DFT results

r2SCAN on HSE06 geometries predicts that C on O's site next to Mg on Al's site in α-Al2O3 (space group R-3c) (charge 0, spin 1/2, about C1 symmetry, nucleus: Al with 5 O at 1.79 to 2.06 Å and 1 C at 2.00 Å, 2.0 Å from the atom with the most spin) (remark: the isotropic part lacks core polarization) has an isotropic ²⁷Al hyperfine coupling a of 12.4 MHz and an axial ²⁷Al hyperfine coupling b (A∥ = a + 2b) of 5.24 MHz. r2SCAN on HSE06 geometries gives a pair made of Y at the Al position and Li at the Al position in aluminium nitride (AlN) (charge -1, spin 1/2, about Cs symmetry, nucleus: Al with 4 N at 1.84 to 1.91 Å, 4.67 Å from the atom with the most spin, mean of 2 alike) (remark: the isotropic part lacks core polarization) an isotropic ²⁷Al hyperfine coupling a of 1.64 MHz and an axial ²⁷Al hyperfine coupling b (A∥ = a + 2b) of 1.16 MHz.